| Compound | Space group | Functional | net spin moment [μ_B/atom] |
|---|---|---|---|
| B6 H5 Na5 O14 | P-1, triclinic | DFT-HSE06 | 0.0 |